Computed values

[HSE06 (partly with r2SCAN force constants) + T-matrix and Boltzmann transport] AlN, Au-for-Al substitution, direction-averaged, q = -2, n_def = 1e20 cm⁻³, carrier-phonon scattering not included (remark: the same calculation in r2SCAN missed its lab check on dopants that give free carriers; the defect's scattering is probably a little low; may not be converged in the phonon mesh; from a small supercell, whose images affect the defect strongly): lattice thermal conductivity κ_L at 300 K for a boundary mean free path of 20 nm = 27.1 W/(m·K), lattice thermal conductivity κ_L at 300 K for a boundary mean free path of 100 nm = 55.4 W/(m·K), lattice thermal conductivity κ_L at 300 K for a boundary mean free path of 1000 nm = 89.1 W/(m·K)
[r2SCAN + T-matrix and Boltzmann transport] 4H-SiC, Cu-for-C substitution, 4H, C(k) site, neutral charge state, 3 unpaired electrons, direction-averaged (remark: this method missed its lab check; leaves out scattering by the defect's spin or reorientation; rough, as it's largely extrapolated to long waves): phononic thermal conductivity at 300 K with 1 × 10²¹ defects per cubic centimetre = 66.7 W/(m·K)
[r2SCAN + T-matrix and Boltzmann transport] β-Si3N4 (P63/m), interstitial Fe atom, 1 × 10^20 defects per cm^3, each with charge +1 and 3 unpaired electrons, no scattering by free carriers, mean over crystal directions (remark: this method missed its lab check on dopants that give free carriers; the defect's scattering is probably a little low; leaves out scattering by the defect's spin or reorientation; this method makes the pure crystal's conductivity far too high): LTC at 300 K with the defect modelled as massless and altering only the interatomic force constants = 180 W/(m·K)
[PBEsol (partly with r2SCAN force constants) + T-matrix and Boltzmann transport] α-Ga2O3 (R-3c), P on Ga's site, charge +2, no free-carrier scattering, 1e20 defects/cm³, averaged over directions (remark: the same calculation in r2SCAN missed its lab check on dopants that give free carriers; the defect's scattering is probably a little low): lattice thermal conductivity κ_L at 300 K for a boundary mean free path of 20 nm = 5.27 W/(m·K), lattice thermal conductivity κ_L at 300 K for a boundary mean free path of 100 nm = 8.02 W/(m·K), lattice thermal conductivity κ_L at 300 K for a boundary mean free path of 1000 nm = 11.8 W/(m·K)
[r2SCAN + T-matrix and Boltzmann transport] wurtzite GaN (P63mc), H on N's site, neutral, H relaxed off the site, like an interstitial beside a vacancy, 1e20 defects/cm³, averaged over directions (remark: this method missed its lab check): phonon thermal conductivity at 300 K with the defect's mass mismatch but unchanged force constants = 236 W/(m·K), κ_L (300 K, defect IFC perturbation only) = 75.4 W/(m·K)
[PBEsol (partly with r2SCAN force constants) + T-matrix and Boltzmann transport] wurtzite BeO (P63mc), In on Be's site, charge +1, no free-carrier scattering, 1e20 defects/cm³, averaged over directions (remark: the same calculation in r2SCAN missed its lab check on dopants that give free carriers; the defect's scattering is probably a little low; from a small supercell, whose images affect the defect strongly): κ_L (300 K, defect IFC perturbation only) = 196 W/(m·K)
[r2SCAN + T-matrix and Boltzmann transport] rhombohedral ZnInGaO4 (R3m), La-for-Zn substitution, ordered cell, q = +1, no phonon-electron scattering, n_def = 1e20 cm⁻³, isotropic average (remark: this method missed its lab check on dopants that give free carriers; the defect's scattering is probably a little low; the real, disordered material conducts heat much less well): lattice thermal conductivity κ_L at 300 K for a boundary mean free path of 20 nm = 4.72 W/(m·K), lattice thermal conductivity κ_L at 300 K for a boundary mean free path of 100 nm = 7.06 W/(m·K), lattice thermal conductivity κ_L at 300 K for a boundary mean free path of 1000 nm = 9.94 W/(m·K)
[HSE06 (partly with r2SCAN force constants) + T-matrix and Boltzmann transport] GaAs, Li-for-Ga substitution, q = -2, n_def = 1 × 10²⁰ cm⁻³, no scattering by free carriers (remark: the same calculation in r2SCAN missed its lab check on dopants that give free carriers; the defect's scattering is probably a little low; the change in the bonds probably reaches beyond the atoms calculated; from a small supercell, whose images affect the defect strongly): κ_L (300 K, defect IFC perturbation only) = 25.0 W/(m·K)
[HSE06 (partly with r2SCAN force constants) + Boltzmann transport (3- and 4-phonon scattering)] zinc-blende InAs (F-43m) (remark: only informally compared with measurements): isotopically pure lattice thermal conductivity at 300 K = 27.3 W/(m·K)
[HSE06 (partly with r2SCAN force constants) + T-matrix and Boltzmann transport] C (Fd-3m), Cl on C's site, charge +2, 1 unpaired electron, no free-carrier scattering (remark: the same calculation in r2SCAN missed its lab check on dopants that give free carriers; leaves out scattering by the defect's spin or reorientation; from a small supercell, whose images affect the defect strongly; the force constants are rough): lattice thermal conductivity at 300 K for a defect concentration of 1 × 10¹⁷ cm⁻³ = 2590 W/(m·K), lattice thermal conductivity at 300 K for a defect concentration of 1 × 10¹⁸ cm⁻³ = 2380 W/(m·K), lattice thermal conductivity at 300 K for a defect concentration of 1 × 10¹⁹ cm⁻³ = 1550 W/(m·K), phonon thermal conductivity at 300 K and a defect density of 1 × 10²⁰ cm⁻³ = 591 W/(m·K)
[r2SCAN + T-matrix and Boltzmann transport] zinc-blende BAs, Be-for-B substitution, q = -1, n_def = 1 × 10²⁰ cm⁻³, no scattering by free carriers (remark: this method missed its lab check on dopants that give free carriers): phonon thermal conductivity at 300 K with the defect's mass mismatch but unchanged force constants = 1440 W/(m·K), κ_L (300 K, defect IFC perturbation only) = 303 W/(m·K)
[HSE06 (partly with r2SCAN force constants) + T-matrix and Boltzmann transport] Si, substitutional Ti impurity, charge state q = 0 (remark: the same calculation in r2SCAN missed its lab check; from a small supercell, whose images affect the defect strongly): lattice thermal conductivity at 300 K for a defect concentration of 1 × 10¹⁷ cm⁻³ = 173 W/(m·K), lattice thermal conductivity at 300 K for a defect concentration of 1 × 10¹⁸ cm⁻³ = 168 W/(m·K), lattice thermal conductivity at 300 K for a defect concentration of 1 × 10¹⁹ cm⁻³ = 139 W/(m·K), phonon thermal conductivity at 300 K and a defect density of 1 × 10²⁰ cm⁻³ = 78.0 W/(m·K)
[PBEsol (partly with r2SCAN force constants) + T-matrix and Boltzmann transport] zinc-blende Ge0.5Si0.5 (F-43m), interstitial Cu atom, modeled as ordered, q = +1 defects at 1E20/cm³, no phonon scattering by electrons or holes (remark: the same calculation in r2SCAN missed its lab check on dopants that give free carriers; the real, disordered material conducts heat much less well): lattice thermal conductivity κ_L at 300 K for a boundary mean free path of 20 nm = 7.46 W/(m·K), lattice thermal conductivity κ_L at 300 K for a boundary mean free path of 100 nm = 15.0 W/(m·K), lattice thermal conductivity κ_L at 300 K for a boundary mean free path of 1000 nm = 24.8 W/(m·K)
[HSE06 (partly with r2SCAN force constants) + T-matrix and Boltzmann transport] baddeleyite-type HfO2, C-for-O substitution, O site with CN = 3, charge q = +4, C off-site after optimization, akin to a close interstitial–vacancy pair, carrier scattering excluded, defect conc. 1E20/cm³, directional avg. (remark: the same calculation in r2SCAN missed its lab check on dopants that give free carriers; the host's anharmonic force constants fit less well than usual): phonon thermal conductivity at 300 K with the defect's mass mismatch but unchanged force constants = 13.0 W/(m·K)
[HSE06 (partly with r2SCAN force constants) + T-matrix and Boltzmann transport] Ge, substitutional Hf impurity, zero net charge, vacancy-interstitial-type complex with hafnium off-center, concentration 1x10^20 cm^-3 (remark: the same calculation in r2SCAN missed its lab check; rough, as its electronic state depends on the k-points): phonon thermal conductivity at 300 K with the defect's mass mismatch but unchanged force constants = 45.8 W/(m·K), κ_L (300 K, defect IFC perturbation only) = 18.0 W/(m·K)
[PBEsol (partly with r2SCAN force constants) + T-matrix and Boltzmann transport] baddeleyite (ZrO2), Ga-for-Zr substitution, direction-averaged, q = -1, n_def = 1e20 cm⁻³, carrier-phonon scattering not included (remark: the same calculation in r2SCAN missed its lab check on dopants that give free carriers; the defect's scattering is probably a little low; the host's anharmonic force constants fit less well than usual): κ_L (300 K, defect IFC perturbation only) = 9.03 W/(m·K)